DFT results

crystal; symmetry; method; result
cubic Ca2Si; -; r²SCAN; V/N 31 A^3/atom
ZnSb; Imm2; r2SCAN+rVV10; "absorptive part of the interband relative permittivity at 0.5 eV 9.0; absorptive part of the interband relative permittivity at 0.75 eV 11; absorptive part of the interband relative permittivity at 1 eV 9.4; absorptive part of the interband relative permittivity at 1.25 eV 6.4; absorptive part of the interband relative permittivity at 1.5 eV 6.4; absorptive part of the interband relative permittivity at 2 eV 5.0"
BaSrCuGe; R3m; r2SCAN+rVV10; "Sr NQCC (absolute value) 11.0 MHz; maximum strontium nuclear quadrupole resonance (NQR) frequency 1.83 MHz; electric field gradient Vzz at Cu 8.80 ×10²¹ V/m²; Cu-site field-gradient asymmetry parameter 0.00; Cu NQCC (absolute value) 46.8 MHz; maximum copper nuclear quadrupole resonance (NQR) frequency 23.4 MHz"
tetragonal Sc2La2Si2C; I4/mmm; r²SCAN; "real part ε1 of the complex permittivity for 633 nm light 2.4; Im(ε) at 633 nm 14"
cubic AlZn4Ag; F-43m; r²SCAN; "L* 92; colour parameter a* -2; CIELAB yellow-blue coordinate b* 0.00; chroma in the CIE L*a*b* colour space 2"
tetragonal Rh4Ni3Si; I4/mmm; r²SCAN; "intensity reflection coefficient at 450 nm 62 %; intensity reflection coefficient at 550 nm 61 %; intensity reflection coefficient at 633 nm 64 %; intensity reflection coefficient at 650 nm 64 %"
monoclinic Pd3NiNa3O8; C2/m; r2SCAN+U; "me* at 5° from [10−1] 1.1 m_e; electron mass parallel to the b-axis 1.5 m_e; effective electron mass at 26° to the ab-plane normal 1.6 m_e"
monoclinic AgIrLa2; P2_1/m; r²SCAN; "dNN(Ag–Ag) 2.85 Å; minimum lanthanum–iridium bond distance d_min 2.90 Å"